Calculated properties

rev-vdW-DF2 gives the reaction Ru(hfac)2(CO)2* → Ru(hfac)2(CO)* + CO* on Ru(0001) precovered with 0.6 hfac per nm² (1.59 nm² cell, hfac: hexafluoroacetylacetonate) (remark: this method missed its lab check on clean surfaces' barriers) an energy of the transition state less that on the clean surface, both relative to the gas of -0.01 eV.
HSE06-D3(BJ)//r2SCAN+rVV10 with a CCSD(T) cluster correction gives the etch step (*O)SiF3 + HF(g) + NH3(g) → *OH + NH3(g) + SiF4(g) (HF breaking the last Si-O back bond, with NH3 as the proton's relay) on (101)-oriented α-cristobalite SiO2 with 4.9 single surface silanol groups per square nanometer (cell area 1.63 nm²) (remark: r2SCAN+rVV10 missed its lab check on barriers; a barrierless path may exist; a higher saddle may lie on the way; a lower path may exist; the saddle covers only a later part of the step; the saddle covers only part of the step) a reverse barrier (from an intermediate) of 0.47 eV.
DFT-HSE06 gives B on La's site in rhombohedral LaAlO3 [R-3c] (with the pure elements as reservoirs) (remark: a hybrid suits this metal reservoir poorly; not checked against measurements) a formation energy with Fermi level at valence band top (charge -2) of 15.87 eV.
HSE06 on r2SCAN geometries predicts that a Zn atom (bonded to 3 O and 1 H; to 4 O without the defect; 1.85 Å from the defect) at an O vacancy holding one H (charge +1; as H on metal; the missing O was bonded to 4 Zn; nearest metals Zn at 1.6 Å, Zn at 2.0 Å, Zn at 2.1 Å, Zn at 2.9 Å and Zn at 3.5 Å) in amorphous oxide of Ga and Zn in the atomic ratio 1:5 (remark: such values missed their lab check; a learned potential made the glass) has a quadrupole coupling C_Q of ⁶⁷Zn of 17.9 MHz.
rev-vdW-DF2 predicts that the band of the C-H stretch of CH3 bonded to N (the highest in wavenumber of 3 such; 2 modes per cell) at the reacting site after the step SiMe3(NMe2) → SiMe3* + NMe2* on bare MgO(100) surface with no adsorbates (1.4 nm² surface cell) (remark: such values missed their lab check in r2SCAN+rVV10; the product may have lower forms) has a harmonic wavenumber (intensity-weighted mean) of 2954 cm-1.
HSE06 on r2SCAN geometries gives diamond (Fd-3m) with Bi on 1.56% of the C sites (2.8×10²¹ cm⁻³) (periodic array of neutral dopants, at the undoped r2SCAN lattice, no spin-orbit coupling) (remark: not checked against measurements) a shift on doping of the lowest level into which the conduction band edge splits of -0.367 eV, a spectral weight of the lowest level into which the conduction band edge splits of 38 %, a shift on doping of the second-lowest level into which the conduction band edge splits of -0.231 eV, a spectral weight of the second-lowest level into which the conduction band edge splits of 46 %, a shift on doping of the third-lowest level into which the conduction band edge splits of 0.298 eV and a spectral weight of the third-lowest level into which the conduction band edge splits of 7 %.
LAK on r2SCAN geometries gives a Zn atom (bonded to 4 O; 3.81 Å from the defect) at an O vacancy (charge +2; the missing O was bonded to 1 In and 3 Zn; nearest metals In at 1.9 Å, Zn at 2.2 Å, Zn at 2.6 Å, Zn at 3.0 Å and Zn at 3.3 Å) in amorphous oxide of In and Zn in the atomic ratio 1:1 (remark: such values missed their lab check; a learned potential made the glass; includes a lasting rearrangement of the glass) a quadrupole coupling C_Q of ⁶⁷Zn of 38.0 MHz.
DFT-r2SCAN predicts that C_O-La_Al in α-aluminium oxide [R-3c, no. 167] (most stable geometry for each charge state) (remark: not checked against measurements) has a relaxation volume (charge 0) of 22.4 Å³, a slope of the formation energy with tensile biaxial strain in the (001) plane (charge 0) of -602 meV/%, a slope of the formation energy with tensile strain under uniaxial stress along [100] (charge 0, minimum over orientations) of -316 meV/% and a slope of the formation energy with tensile strain under uniaxial stress along [100] (charge 0, maximum over orientations) of -116 meV/%.
r2SCAN on HSE06 geometries gives Zn_Sn in rutile tin(IV) oxide [P42/mnm, no. 136] (charge +1, spin 3/2, about Cs symmetry, nucleus: Sn with 6 O at 2.00 to 2.16 Å, 2.16 Å from the atom with the most spin, mean of 2 alike) (remark: a lower, rearranged state exists; the isotropic part lacks core polarization) an isotropic ¹¹⁹Sn hyperfine coupling a of 55.1 MHz and an axial ¹¹⁹Sn hyperfine coupling b (A∥ = a + 2b) of 2.12 MHz.
DD-r2SCAN gives Re_Ti in rutile titanium(IV) oxide [P42/mnm, no. 136] (spin magnetic moments of 3 and 4 μB in charge states 0 and -1, respectively) (remark: the spin is unsure; depends on the cell's size; the host also self-traps holes; such values missed their lab check) a vertical emission energy if radiative (hole capture at charge -1) of 2.34 eV.
harmonic transition-state theory on r2SCAN+rVV10//rev-vdW-DF2 gives the reaction MoO2I* → MoOI* + O* on Mo(111) (remark: the same calculation in rev-vdW-DF2 missed its lab check on barriers) a log10 of the backward rate constant in s⁻¹ (300 °C, per site at unit coverages) of 7.1.
DFT-HSE06 predicts that Ta_Hf-Y_Hf in monoclinic hafnium dioxide [P21/c, no. 14] (charge -1, spin 1/2, about C1 symmetry, nucleus: O with 1 Hf at 2.00 Å, 1 Ta at 2.02 Å and 1 Y at 2.28 Å, 2.02 Å from the atom with the most spin) has a principal ¹⁷O hyperfine value (smallest in size) of -2.86 MHz, a principal ¹⁷O hyperfine value (middle in size) of 8.14 MHz, a principal ¹⁷O hyperfine value (largest in size) of 8.86 MHz and a core-polarization part of the isotropic ¹⁷O hyperfine coupling of 1.04 MHz.
harmonic transition-state theory on rev-vdW-DF2 gives Ni(PF3)4* → Ni(PF3)3* + PF3* on H-precovered (2.6 nm⁻²) Ni/Si-terminated NiSi(111) (supercell area of 1.54 nm²) (remark: this method missed its lab check on clean surfaces' barriers; may be too fast, as any rise to the separated fragments isn't counted) a log10 of the forward rate constant in s⁻¹ (200 °C) of 1.2, a log10 of the forward rate constant in s⁻¹ (300 °C) of 3.4, a log10 of the forward rate constant in s⁻¹ (400 °C) of 5.0 and a log10 of the reaction probability per collision from the gas (300 °C, if the layer doesn't block it) of -9.5.
harmonic transition-state theory on optB88-vdW//rev-vdW-DF2 gives the reaction H2* → 2 H* on Si-terminated IrSi(011) (axes b < a < c) precovered with 12.7 H per nm² (1.57 nm² cell) (remark: the same calculation in rev-vdW-DF2 missed its lab check on clean surfaces' barriers; DFT didn't follow the whole path) a log10 of the forward rate constant in s⁻¹ (200 °C) of 9.0, a log10 of the forward rate constant in s⁻¹ (300 °C) of 9.4, a log10 of the forward rate constant in s⁻¹ (400 °C) of 9.6, a log10 of the backward rate constant in s⁻¹ (300 °C, per site at unit coverages) of 10.5 and a log10 of the reaction probability per collision from the gas (300 °C, if the layer doesn't block it) of -1.9.
DFT-r2SCAN gives a Zn atom (bonded to 4 O; 3.28 Å from the defect) at an O vacancy holding two H (charge 0; as two H on metals; the missing O was bonded to 2 In, 1 Ga and 1 Zn; nearest metals In at 2.0 Å, Ga at 2.3 Å, Zn at 2.6 Å, In at 2.6 Å and Zn at 3.5 Å) in InGaZnO4 (amorphous, low density, 4.75 g/cm³) (remark: such values missed their lab check; a learned potential made the glass; includes a lasting rearrangement of the glass) a quadrupole coupling C_Q of ⁶⁷Zn of -18.0 MHz and a field-gradient asymmetry η of 0.79.
DFT-HSE06 predicts that a vanadium substitutional on silicon in zinc-blende carborundum (spin magnetic moments of 0 and 1 μB in charge states +1 and 0, respectively) (remark: such barriers missed their lab check, and real ones can be far lower) has a classical capture barrier from the configuration-coordinate curves (electron capture at charge +1) of 0.35 eV, a Marcus capture barrier (electron capture at charge +1) of 0.35 eV, a classical capture barrier from the configuration-coordinate curves (hole capture at charge 0) of 0.52 eV and a Marcus capture barrier (hole capture at charge 0) of 0.46 eV.